amorphous InGaZnO_x (In/Ga/Zn molar ratio 1/1/2), Zn atom (bonded to 5 O at 1.94 to 2.17 Å), pristine structure from quench run 1 by r2SCAN (remark: such values missed their lab check; a learned potential made the glass; the sign means little, as η is near 1) → ⁶⁷Zn quadrupolar coupling constant C_Q -23.6 MHz, electric field gradient asymmetry parameter 0.99
an isolated pair of neutral Be and Nb atoms, lowest electronic state found, relative to the separate atoms by scalar-relativistic ωB97M-V (remark: not checked against measurements) → two-body interaction energy at 0.8 Å separation 84.86 eV, two-body interaction energy at 0.9 Å separation 52.52 eV, two-body interaction energy at 1 Å separation 32.38 eV, two-body interaction energy at 1.1 Å separation 20.13 eV, two-body interaction energy at 1.2 Å separation 12.83 eV, two-body interaction energy at 1.3 Å separation 8.541 eV
gaseous ZrCpH3⁻, doublet, anion of: (cyclopentadienyl)trihydridozirconium by ωB97X-D3(BJ) → Zr partial atomic charge (Hirshfeld) 0.16 e, Hirshfeld charge on the Cp ligand -0.39 e, algebraically smallest Hirshfeld (stockholder) charge on one hydrogen atom bound solely to the central zirconium -0.28 e, most positive charge from Hirshfeld population analysis for a terminal hydrogen attached to the zirconium centre -0.25 e, integrated spin density on the Zr atom (Hirshfeld partitioning) 0.72, Hirshfeld ρ_spin(Cp) 0.22
the reaction cyclo[C(CF3)CHC(CF3)OSiO]* → SiOC(CF3)(CHC(CF3)(O))* on Ir(211) by optB88-vdW//rev-vdW-DF2 (remark: the same calculation in rev-vdW-DF2 missed its lab check) → activation energy from the adsorbed reactant 0.59 eV
gas-phase abstraction Ru(PhEt)(chd) + CH3 → Ru(cyclo[C(CH2CH2)CHCHCHCHCH])(chd) + CH4, PhEt: ethylbenzene, chd: 1,3-cyclohexadiene by ωB97X-D3(BJ) → molar reaction entropy Δ_rS at T = 298 K and p = 1 bar -4.2 J/(mol K), vibrational zero-point term in Δ_rH 0.7 kJ mol⁻¹
amorphous Ta₂O₅ surface bearing 4.7 OH groups per nm², bis(dimethylamino)dimethylsilane adsorbed, 1.27 nm² periodic slab model by transition-state theory on r²SCAN+rVV10 (remark: not checked against measurements; one patch of a glass that a learned potential made; the slab has a lower form) → Arrhenius activation energy of molecular desorption at 250 °C 1.35 eV, log10(ν_des / s⁻¹) for desorption of the intact molecule at 250 °C 20.3, log10(k_des/s⁻¹) for molecular desorption at 150 °C 4.2, log10(k_des/s⁻¹) for molecular desorption at 250 °C 7.3, log10(k_des/s⁻¹) for molecular desorption at 350 °C 9.4, log10(k_des/s⁻¹) for molecular desorption at 450 °C 10.8
amorphous InGaZnO_x (In/Ga/Zn molar ratio 10/1/1), O atom (neighbours Ga at 1.85 Å (which has 4 O), In at 2.04 Å (5 O), In at 2.22 Å (5 O); 2.87 Å from the defect) at an O vacancy (charge +2; the missing O was bonded to 3 In; nearest metals In at 2.3 Å, In at 2.5 Å, In at 3.0 Å, In at 3.2 Å and In at 3.5 Å), spectrum broadened by 1 eV, photon energies calibrated using the experimental ZnO peak by r²SCAN with half a core hole (remark: such values missed their lab check; a learned potential made the glass) → X-ray absorption onset E_onset at the O K edge (0.25 Mb criterion) 531.15 eV, normalized first moment of the O K-edge XAS spectrum over 528–548 eV 538.57 eV, energy of the 1st of 2 peaks in the oxygen K-edge X-ray absorption spectrum 534.0 eV, energy of the 2nd of 2 peaks in the O K-edge XANES 538.8 eV
dissociative attachment process e + RhHF₂ → H + RhF₂⁻ in the gas phase by r²SCAN-D4//ωB97X-D3(BJ) (remark: not checked against measurements) → 0 K thermochemical threshold energy -0.15 eV